Task: estimate the r2SCAN+rVV10 result for InRb2CsI4 in P2/m.
Answer: calculated bandgap 3.26 eV

Task: estimate the HSE06 hybrid DFT result for Ni2Pd in Pnma.
Answer: calculated bandgap 0.00 eV

Task: estimate the HSE06 hybrid DFT result for Ag4TiS4 in I-42m.
Answer: calculated bandgap 2.16 eV

Task: estimate the r2SCAN meta-GGA result for ZnHg2BaF8 in P2/m.
Answer: calculated bandgap 2.23 eV

Q: What does HSE06 hybrid DFT give for Mg3SnCl8 in R-3m?
A: The calculated bandgap is 3.98 eV.

Q: What does r2SCAN meta-GGA give for IrVZr in Amm2?
A: The calculated bandgap is 0.00 eV.

Q: What does HSE06 hybrid DFT give for AgSiP in R3m?
A: The calculated bandgap is 1.37 eV.

Q: What does HSE06 hybrid DFT give for NaHg2Br in Cmcm?
A: The calculated bandgap is 0.00 eV.